First-principles data

Compound  Space group  Functional  Density [g/cm³]  Energy above competing phases [meV/atom]
Ba6HfMnMo2O18Zn2  Immm  r²SCAN+U  6.91  29